ωB97M-V//r²SCAN+rVV10 predicts that the reaction O-H* + HfI4 → O-HfI3* + HI at a full inhibitor layer of acetic acid (bound by AcOH + OH* → C2H3O2* + H2O; 3.4 per nm²) on amorphous SiO<sub>2</sub> film surface with an areal OH density of 4.1/nm² (simulation cell cross-section 1.45 nm²) (remark: not checked against measurements; a higher saddle may lie on the way; an unconfirmed saddle; one patch of a glass that a learned potential made; the slab has a lower form) has a transition-state energy (relative to the separated reactants) of -1.00 eV, an activation barrier (from the adsorbed state) of 0.71 eV and a shift of the transition-state energy by the inhibitor (inhibited less uninhibited surface, each at its best site) of -0.18 eV.